Pt in place of one Si atom 5.1 Å below the Si-terminated PtSi(011) surface, axes b < a < c
functional: rev-vdW-DF2
height of Pt above the clean surface's top atoms: -5.07 Å
displacement of Pt from the lattice site: 0.24 Å
distance from Pt to the nearest Si: 2.45 Å
distance from Pt to the nearest Pt: 2.68 Å
Bader charge of Pt: -0.61 e
largest displacement of a host atom: 0.44 Å

Pt_Si in NbSi<sub>2</sub>(10-12) (Si termination, depth 4.1 Å)
functional: rev-vdW-DF2
height of Pt above the clean surface's top atoms: -4.00 Å
displacement of Pt from the lattice site: 0.13 Å
distance from Pt to the nearest Si: 2.51 Å
distance from Pt to the nearest Nb: 2.70 Å
Bader charge of Pt: -1.25 e
largest displacement of a host atom: 0.24 Å

Pt in place of one Mo atom 0.6 Å below the Si-terminated Mo3Si(110) surface
functional: rev-vdW-DF2
height of Pt above the clean surface's top atoms: -0.48 Å
displacement of Pt from the lattice site: 0.24 Å
distance from Pt to the nearest Si: 2.51 Å
distance from Pt to the nearest Mo: 2.73 Å
Bader charge of Pt: -0.87 e
largest displacement of a host atom: 0.05 Å

one Pt atom filling a single Ni vacancy 0.7 Å beneath the Si-terminated (111) facet of NiSi<sub>2</sub>
functional: rev-vdW-DF2
height of Pt above the clean surface's top atoms: -0.60 Å
displacement of Pt from the lattice site: 0.11 Å
distance from Pt to the nearest Si: 2.43 Å
Bader charge of Pt: -1.85 e
largest displacement of a host atom: 0.15 Å

Pt_Al in Al<sub>3</sub>Ta(110) (Al termination, depth 4.0 Å)
functional: rev-vdW-DF2
height of Pt above the clean surface's top atoms: -3.83 Å
displacement of Pt from the lattice site: 0.13 Å
distance from Pt to the nearest Ta: 2.72 Å
distance from Pt to the nearest Al: 2.75 Å
Bader charge of Pt: -2.13 e
largest displacement of a host atom: 0.15 Å

single Pt-for-Al substitution in the uppermost atomic plane of Al(111)
functional: rev-vdW-DF2
height of Pt above the clean surface's top atoms: -0.34 Å
displacement of Pt from the lattice site: 0.34 Å
distance from Pt to the nearest Al: 2.59 Å
Bader charge of Pt: -2.60 e
largest displacement of a host atom: 0.12 Å

Pt substituting for one Ti atom 4.5 Å beneath the Si-terminated (021) surface of C49-TiSi<sub>2</sub>, axes a < c < b, Pt relaxes off the site
functional: rev-vdW-DF2
remark: the real surface would probably be partly covered by its own adatoms
height of Pt above the clean surface's top atoms: -3.59 Å
displacement of Pt from the lattice site: 0.90 Å
distance from Pt to the nearest Si: 2.42 Å
Bader charge of Pt: -1.38 e
largest displacement of a host atom: 0.56 Å

substitutional platinum impurity on a host site 0.7 Å below the stepped (211) face of rhodium
functional: rev-vdW-DF2
height of Pt above the clean surface's top atoms: -0.64 Å
displacement of Pt from the lattice site: 0.08 Å
distance from Pt to the nearest Rh: 2.66 Å
Bader charge of Pt: -0.28 e
largest displacement of a host atom: 0.03 Å

Pt in place of one Rh atom 3.3 Å below the Si-terminated MnP-type RhSi(011) surface, axes b < a < c
functional: rev-vdW-DF2
height of Pt above the clean surface's top atoms: -3.29 Å
displacement of Pt from the lattice site: 0.06 Å
distance from Pt to the nearest Si: 2.43 Å
distance from Pt to the nearest Rh: 2.82 Å
Bader charge of Pt: -1.13 e
largest displacement of a host atom: 0.14 Å

Pt_Al in Al<sub>3</sub>Ti(110) (Al termination, depth 5.4 Å)
functional: rev-vdW-DF2
height of Pt above the clean surface's top atoms: -5.37 Å
displacement of Pt from the lattice site: 0.02 Å
distance from Pt to the nearest Al: 2.66 Å
distance from Pt to the nearest Ti: 2.86 Å
Bader charge of Pt: -2.77 e
largest displacement of a host atom: 0.09 Å

Pt_Ni defect 1.7 Å beneath the Ni/Si-terminated (111) surface of NiSi, axes b < a < c
functional: rev-vdW-DF2
height of Pt above the clean surface's top atoms: -1.61 Å
displacement of Pt from the lattice site: 0.08 Å
distance from Pt to the nearest Si: 2.37 Å
distance from Pt to the nearest Ni: 2.68 Å
Bader charge of Pt: -1.42 e
largest displacement of a host atom: 0.19 Å

Pt in place of one Co atom 0.9 Å below the Co/Si-terminated CoSi(100) surface
functional: rev-vdW-DF2
height of Pt above the clean surface's top atoms: -0.70 Å
displacement of Pt from the lattice site: 0.17 Å
distance from Pt to the nearest Si: 2.44 Å
distance from Pt to the nearest Co: 2.72 Å
Bader charge of Pt: -1.28 e
largest displacement of a host atom: 0.22 Å

Ru(0001) slab with a single Pt-for-Ru substitution at 2.1 Å depth
functional: rev-vdW-DF2
height of Pt above the clean surface's top atoms: -2.07 Å
displacement of Pt from the lattice site: 0.01 Å
distance from Pt to the nearest Ru: 2.64 Å
Bader charge of Pt: -0.44 e
largest displacement of a host atom: 0.05 Å

Pt in place of one Ir atom 2.2 Å below the stepped Ir(211) surface
functional: rev-vdW-DF2
height of Pt above the clean surface's top atoms: -2.28 Å
displacement of Pt from the lattice site: 0.03 Å
distance from Pt to the nearest Ir: 2.67 Å
Bader charge of Pt: -0.10 e
largest displacement of a host atom: 0.03 Å

one Pt atom filling a single Ru vacancy 4.3 Å beneath the Al-terminated (100) facet of RuAl
functional: rev-vdW-DF2
height of Pt above the clean surface's top atoms: -4.29 Å
displacement of Pt from the lattice site: 0.01 Å
distance from Pt to the nearest Al: 2.63 Å
distance from Pt to the nearest Ru: 2.97 Å
Bader charge of Pt: -2.11 e
largest displacement of a host atom: 0.06 Å

substitutional Pt at a top-layer Si site of the Si-terminated TaSi<sub>2</sub>(10-12) surface
functional: rev-vdW-DF2
height of Pt above the clean surface's top atoms: 0.21 Å
displacement of Pt from the lattice site: 0.24 Å
distance from Pt to the nearest Ta: 2.66 Å
distance from Pt to the nearest Si: 2.67 Å
Bader charge of Pt: -0.90 e
largest displacement of a host atom: 0.10 Å

Pt in place of one W atom 4.4 Å below the W(110) surface
functional: rev-vdW-DF2
height of Pt above the clean surface's top atoms: -4.44 Å
displacement of Pt from the lattice site: 0.02 Å
distance from Pt to the nearest W: 2.77 Å
Bader charge of Pt: -1.14 e
largest displacement of a host atom: 0.05 Å

Pt in place of one Rh atom 2.3 Å below the Al/Rh-terminated RhAl(110) surface
functional: rev-vdW-DF2
height of Pt above the clean surface's top atoms: -2.25 Å
displacement of Pt from the lattice site: 0.01 Å
distance from Pt to the nearest Al: 2.58 Å
distance from Pt to the nearest Rh: 2.94 Å
Bader charge of Pt: -1.97 e
largest displacement of a host atom: 0.09 Å

Pt_Mo in MoSi<sub>2</sub>(112) (tetragonal, Si-terminated, site depth 3.1 Å)
functional: rev-vdW-DF2
height of Pt above the clean surface's top atoms: -3.19 Å
displacement of Pt from the lattice site: 0.12 Å
distance from Pt to the nearest Si: 2.58 Å
distance from Pt to the nearest Mo: 3.11 Å
Bader charge of Pt: -1.17 e
largest displacement of a host atom: 0.29 Å